Computed values

cubic barium tin oxide in Pm-3m, Al substitutional on Sn, on 1 of 8 sublattice sites by WC (remark: doubtful: it includes the strain energy of another functional's geometry) -> substitution energy -1.75 eV
intermetallic CuAl3 in P-3m1, Ge substitutional on Al (next to 9 Al and 3 Cu), on 1 of 27 sublattice sites by PET-OMat-S (machine-learned potential) -> substitution energy 0.46 eV
ScInN2 in P2/m, S substituting for N (site 3 of 4), 1 in 12 by SevenNet-0 (machine-learned potential) -> substitution energy 1.23 eV
strontium copper antimonide SrCu2Sb2 in Cmme, Pb substitutional on Sb (5-fold site), on 1 of 12 sublattice sites by r²SCAN -> substitution energy 1.12 eV
Pd2Se3S in P21, I substitutional on S, on 1 of 4 sublattice sites by PET-OMat-S (machine-learned potential) (remark: doubtful: it includes the strain energy of another functional's geometry) -> substitution energy 0.97 eV
rubidium potassium hydride RbKH2 in R-3m, Na substitutional on K, on 1 of 7 sublattice sites by revPBE+D3(BJ) (remark: doubtful: it includes the strain energy of another functional's geometry) -> substitution energy 0.40 eV
half-Heusler yttrium platinum antimonide, Sc substitutional on Y, on 1 of 8 sublattice sites by MACE-MPA-0+D3(BJ) (machine-learned potential) -> substitution energy 0.19 eV
indium gallium nitride InGa2N3 in P3m1, Ge substitutional on Ga (site 2 of 4), on 1 of 12 sublattice sites by r²SCAN (remark: doubtful: it includes the strain energy of another functional's geometry) -> substitution energy 1.75 eV
lead cadmium sulfide PbCdS2 in R-3m, Sb substitutional on Pb, on 1 of 7 sublattice sites by rSCAN (remark: doubtful: it includes the strain energy of another functional's geometry) -> substitution energy 1.99 eV
kesterite-type CNTSe, Bi substitutional on Sn, on 1 of 4 sublattice sites by r²SCAN -> substitution energy 0.74 eV
magnesium mercury zinc sulfide MgHg2Zn3S6 in Cm, Cu substitutional on Zn (site 3 of 3), on 1 of 6 sublattice sites by PBEsol (remark: doubtful: it includes the strain energy of another functional's geometry) -> substitution energy 1.76 eV
mercury zinc telluride Hg2ZnTe3 in P1, Bi substitutional on Te (site 5 of 6), on 1 of 12 sublattice sites by MACE-MPA-0 (machine-learned potential) -> substitution energy 1.04 eV